Relaxed structures from a DFT study of O on As's site in Al4Sb3As (P-43m)

They can include metastable forms and reference structures, such as a clean host or a free molecule. Learned potentials proposed many of the starting structures, and made any amorphous part.

A periodic cell (Al24As5OSb18, charge -1), relaxed in HSE06:
48
Lattice="-6.0351 -6.0351 6.0351 -6.0351 6.0351 6.0351 -6.0351 0 -12.0703" pbc="T T T"
Al -7.509 1.537 -7.583
Sb -9.136 3.161 -6.166
Sb -8.921 -2.981 -6.096
As -6.038 0.059 -6.108
Al -10.377 -4.836 -4.885
Al -10.563 1.5 -4.676
Al -7.432 -1.406 -4.621
Al -4.585 1.456 -4.619
Al -13.505 -1.488 -4.534
Sb -12.065 3.192 -3.263
Sb -11.924 -3.191 -3.226
Sb -9.045 0.014 -3.06
Sb -3.086 -0.052 -3.043
Sb -6.021 2.998 -3.023
Sb -15.135 -0.112 -2.871
Al -10.6 -1.532 -1.56
Al -13.464 1.526 -1.635
Al -10.613 4.631 -1.54
Al -4.641 -1.472 -1.425
Al -7.487 1.423 -1.427
Al -17.01 -0.762 -0.749
O -0.786 -0.317 -0.295
As -12.042 -0.007 -0.12
Sb -9.016 -3.03 -0.016
Sb -9.075 3.034 -0.032
As -6.048 0.002 0.103
Al -1.524 -1.287 1.103
Al -13.486 -1.49 1.379
Al -10.606 1.407 1.399
Al -7.478 4.516 1.507
Al -7.47 -1.547 1.552
Al -4.67 1.573 1.609
Sb -14.958 -0.003 3.01
Sb -9.045 -0.014 3.037
Sb -3.026 -0.01 2.952
Sb -12.07 2.995 2.986
Sb -6.093 -3.223 3.202
Sb -5.963 3.249 3.278
Al -10.585 -1.506 4.613
Al -4.579 -1.5 4.576
Al -13.446 1.419 4.617
Al -7.466 1.489 4.577
Al -7.563 -4.942 4.785
As -6.035 -0.01 6.028
Sb -9.143 2.95 6.045
Sb -9.032 -3.101 6.092
As -12.042 -0.058 6.096
Al -10.598 1.361 7.598

A periodic cell (Al24As5OSb18, charge +1), relaxed in DD-RSH-CAM with forces of up to 0.28 eV/Å left:
48
Lattice="-6.0351 -6.0351 6.0351 -6.0351 6.0351 6.0351 -6.0351 0 -12.0703" pbc="T T T"
Sb -9.116 0.101 -8.957
Al -7.467 1.552 -7.457
Sb -9.039 -3.017 -6.085
Sb -9.154 3.174 -6.084
As -6.03 0.058 -5.993
Al -10.755 -4.736 -5.007
Al -7.484 -1.447 -4.586
Al -10.597 1.464 -4.65
Al -4.498 1.46 -4.518
Sb -12.031 -3.141 -3.18
Sb -6.004 -2.993 -3.033
Sb -9.047 0.023 -3.042
Sb -11.983 2.993 -2.97
Sb -2.86 0.033 -2.901
Al -10.602 -1.522 -1.544
Al -10.615 4.693 -1.451
Al -4.593 -1.361 -1.447
Al -13.483 1.42 -1.447
Al -7.487 1.469 -1.441
Al -16.794 -1.028 -1.308
O -17.712 0.388 -0.389
Sb -9.028 -3.039 -0.033
As -12.052 -0.072 -0.034
Sb -9.077 3.053 -0.026
As -6.04 0.051 0.055
Al -7.497 -1.459 1.449
Al -10.625 1.442 1.405
Al -7.499 4.576 1.448
Al -13.512 -1.475 1.455
Al -4.583 1.558 1.481
Al -1.955 -1.919 1.951
Sb -15.185 0.038 2.847
Sb -12.046 -3.025 3.026
Sb -6.004 -3.026 3.015
Sb -9.034 0.026 3.004
Sb -5.997 3.183 3.127
Al -13.543 1.438 4.489
Al -10.534 -1.505 4.574
Al -4.624 -1.43 4.618
Al -7.432 1.464 4.562
Al -7.072 -4.739 4.737
Sb -8.903 -3.13 6.002
As -12.094 -0.062 5.965
Sb -9.12 2.974 5.962
As -6.075 0.002 6.069
Al -10.684 1.411 7.42
Al -7.516 -1.475 7.516
Sb -9.072 0.052 9.033

A periodic cell (Al24As5OSb18, net moment 1 μB), relaxed in DD-RSH-CAM with forces of up to 0.26 eV/Å left:
48
Lattice="-6.0351 -6.0351 6.0351 -6.0351 6.0351 6.0351 -6.0351 0 -12.0703" pbc="T T T"
Sb -9.097 0.033 -8.986
Al -7.512 1.531 -7.479
Sb -9.059 -3.029 -6.068
Sb -9.16 3.159 -6.073
As -6.042 0.046 -6.009
Al -10.775 -4.759 -4.988
Al -7.495 -1.453 -4.591
Al -10.622 1.483 -4.611
Al -4.518 1.445 -4.521
Sb -12.042 -3.146 -3.169
Sb -6.016 -3 -3.029
Sb -9.055 0.017 -3.035
Sb -12.063 3.022 -3.001
Sb -6.024 3.004 -3.003
Sb -2.879 0.029 -2.898
Al -10.613 -1.529 -1.536
Al -13.509 1.435 -1.466
Al -10.637 4.648 -1.469
Al -4.577 -1.404 -1.433
Al -7.488 1.451 -1.425
Al -16.814 -1.053 -1.283
O -17.668 0.412 -0.417
Sb -9.034 -3.041 -0.02
As -12.066 -0.063 -0.041
Sb -9.08 3.045 -0.016
As -6.027 0.038 0.062
Al -10.633 1.43 1.414
Al -13.521 -1.472 1.456
Al -7.486 -1.469 1.466
Al -4.569 1.543 1.521
Al -7.502 4.578 1.457
Al -1.596 -1.534 1.566
Sb -15.19 0.029 2.867
Sb -6.021 -3.051 3.043
Sb -9.039 0.016 3.013
Sb -6.01 3.172 3.136
Al -13.547 1.427 4.504
Al -10.541 -1.513 4.588
Al -4.617 -1.439 4.61
Al -7.469 1.481 4.586
Al -7.088 -4.777 4.776
Sb -8.916 -3.136 6.014
As -12.085 -0.057 5.985
Sb -9.098 2.998 6.029
As -6.07 0.012 6.065
Al -10.662 1.422 7.449
Al -7.509 -1.47 7.507
Sb -9.079 0.017 9.046

A periodic cell (Al24As5OSb18, charge -1), relaxed in DD-RSH-CAM with forces of up to 0.35 eV/Å left:
48
Lattice="-6.0351 -6.0351 6.0351 -6.0351 6.0351 6.0351 -6.0351 0 -12.0703" pbc="T T T"
Al -7.51 1.537 -7.583
Sb -9.141 3.165 -6.173
Sb -8.922 -2.983 -6.097
As -6.039 0.06 -6.109
Al -10.382 -4.836 -4.886
Al -10.563 1.501 -4.679
Al -7.432 -1.404 -4.622
Al -4.585 1.455 -4.619
Al -13.504 -1.487 -4.534
Sb -12.067 3.195 -3.267
Sb -11.923 -3.193 -3.228
Sb -9.046 0.015 -3.06
Sb -3.084 -0.052 -3.043
Sb -6.021 2.999 -3.023
Sb -15.138 -0.12 -2.866
Al -10.602 -1.531 -1.56
Al -13.463 1.525 -1.638
Al -10.615 4.632 -1.54
Al -4.641 -1.471 -1.423
Al -7.486 1.422 -1.426
Al -17.017 -0.761 -0.749
O -0.785 -0.316 -0.295
As -12.044 -0.006 -0.122
Sb -9.016 -3.03 -0.016
Sb -9.075 3.035 -0.033
As -6.047 0.002 0.106
Al -1.521 -1.282 1.098
Al -13.487 -1.491 1.375
Al -10.607 1.406 1.398
Al -7.476 4.515 1.508
Al -7.468 -1.548 1.553
Al -4.669 1.573 1.61
Sb -14.959 -0.003 3.008
Sb -9.044 -0.014 3.037
Sb -3.023 -0.013 2.952
Sb -12.07 2.996 2.986
Sb -6.095 -3.227 3.205
Sb -5.957 3.252 3.282
Al -10.584 -1.505 4.615
Al -4.581 -1.5 4.575
Al -13.444 1.418 4.618
Al -7.464 1.489 4.577
Al -7.56 -4.947 4.791
As -6.035 -0.01 6.028
Sb -9.141 2.95 6.048
Sb -9.029 -3.102 6.092
As -12.041 -0.058 6.097
Al -10.597 1.359 7.601

A periodic cell (Al24As5OSb18, net moment 1 μB), relaxed in HSE06 with forces of up to 0.11 eV/Å left:
48
Lattice="-6.0351 -6.0351 6.0351 -6.0351 6.0351 6.0351 -6.0351 0 -12.0703" pbc="T T T"
Al -7.556 1.516 -7.512
Sb -8.993 -2.964 -6.058
As -6.043 0.078 -6.055
Sb -9.187 3.128 -6.075
Al -7.441 -1.41 -4.592
Al -10.619 1.464 -4.596
Al -4.559 1.473 -4.575
Al -10.49 -4.465 -4.488
Sb -12.1 3.143 -3.181
Sb -12.061 -2.969 -2.987
Sb -6.037 -3.018 -3.014
Sb -9.05 0.008 -3.028
Sb -3.012 -0.034 -3.012
Sb -6.051 3.012 -3.028
Al -13.529 1.509 -1.546
Al -10.661 4.611 -1.485
Al -4.603 -1.463 -1.441
Al -10.593 -1.426 -1.423
Al -7.487 1.432 -1.432
Sb -9.01 -3.028 0.004
As -12.081 0.045 -0.043
Sb -9.09 3.022 -0.034
As -6.036 -0.017 0.056
Al -13.535 -1.437 1.41
Al -10.629 1.452 1.444
Al -7.505 4.559 1.422
Al -7.46 -1.53 1.532
Al -4.561 1.463 1.487
Sb -2.907 -0.044 2.891
Sb -15.044 0.001 3.049
Sb -9.063 -0.029 3.006
Sb -6.076 3.019 3.031
Sb -6.042 -3.18 3.147
Al -4.549 -1.471 4.531
Al -10.55 -1.539 4.583
Al -13.451 1.415 4.62
Al -7.507 1.416 4.571
Al -7.328 -4.99 4.746
Al -4.977 4.75 4.75
O -6.47 5.601 5.603
Sb -8.934 -3.168 6.017
As -6.038 -0.019 6.028
Sb -9.047 3.009 6.015
As -11.996 -0.057 6.059
Al -7.33 4.736 7.078
Al -7.521 -1.46 7.502
Al -10.583 1.437 7.52
Sb -9.154 -0.051 9.156

A periodic cell (Al24As5OSb18, charge -1), relaxed in DD-RSH-CAM with forces of up to 0.16 eV/Å left:
48
Lattice="-6.0351 -6.0351 6.0351 -6.0351 6.0351 6.0351 -6.0351 0 -12.0703" pbc="T T T"
Al -7.492 1.467 -7.555
Sb -8.987 -2.974 -6.121
As -6.007 0.043 -6.056
Sb -9.059 3.097 -6.093
Al -10.548 -4.764 -4.977
Al -7.477 -1.41 -4.617
Al -10.648 1.522 -4.634
Al -4.52 1.423 -4.516
Sb -11.994 -3.187 -3.225
Sb -12.155 3.228 -3.242
Sb -6.051 -3.011 -3.05
Sb -9.069 0.04 -3.052
Sb -6.013 2.997 -2.993
Sb -2.925 0.057 -2.851
Al -10.605 -1.541 -1.56
Al -13.448 1.544 -1.598
Al -4.624 -1.423 -1.451
Al -10.648 4.611 -1.535
Al -7.488 1.425 -1.399
Al -16.608 -1.074 -1.285
O -17.327 0.313 -0.322
As -12.057 -0.013 -0.115
Sb -9.038 -3.04 0.001
Sb -9.084 3.046 -0.023
As -6.054 0.004 0.117
Al -1.691 -1.172 1.188
Al -13.47 -1.467 1.425
Al -10.626 1.424 1.407
Al -7.557 4.613 1.501
Al -7.461 -1.56 1.574
Al -4.624 1.6 1.563
Sb -15.099 0.006 2.909
Sb -9.046 0.001 3.035
Sb -3.14 0.009 3.066
Sb -6.04 3.232 3.199
Sb -6.195 -3.263 3.281
Al -13.521 1.428 4.549
Al -10.557 -1.514 4.634
Al -4.678 -1.5 4.57
Al -7.515 1.513 4.625
Al -7.124 -5.286 5.289
Sb -8.951 -3.174 5.997
As -12.089 -0.048 6.04
As -6.065 0.01 6.038
Sb -9.194 2.991 6.067
Al -7.489 -1.512 7.445
Al -10.725 1.452 7.554
Sb -8.995 0.023 8.987
